Computed values

We ran r²SCAN+rVV10 on a (111) slab of Hf3Si (space group P42/n, no. 86) and found that its WF is 4.03 eV.
When the (105) surface of Ni2Pt3 (space group I4/mmm) is calculated with r2SCAN, the WF is 5.12 eV.
We ran r2SCAN on a (100) slab of NiNb2As (space group P21/m, no. 11) (without spin polarization) and found that its WF is 4.39 eV.
When a (310) slab of Nb is calculated with r2SCAN, the WF is 3.69 eV. Experimentally, the (310) surface of Nb (Im-3m) has a work function of 4.18 eV (single crystal, (310) face, thermionic emission).
We ran r2SCAN on a (311) slab of AuPd2Mg (space group Fm-3m, no. 225) and found that its WF is 4.46 eV.
We ran r2SCAN on a (20-21) slab of In2Pd3Sr (space group P6/mmm, no. 191) and found that its WF is 3.83 eV.
We ran r2SCAN on the (211) surface of CoPd8 (space group I4/mmm) and found that its WF is 4.73 eV.
When a (10-17) slab of In2Sc2S (space group R-3m, no. 166) is calculated with r2SCAN, the WF is 3.71 eV.